Calculated properties

crystal, space group, theory, result
cubic Y4ZnSb, No. 216, DFT (r2SCAN), Fermi-level density of states g(E_F) in the presence of SOC 0.68 per eV per atom
tetragonal YSc2Al, No. 123, DFT (r2SCAN), bare conduction-electron plasma energy E_p 3.01 eV; lowest unscreened intraband plasma energy over electric-field directions 2.84 eV; lowest plasmon energy 12.96 eV; negative of the ratio of the real to the imaginary part of the permittivity at 633 nm 0.54; fraction of incident sunlight absorbed by an opaque specimen 41 %; visible light transmittance of a 10 nm film 34 %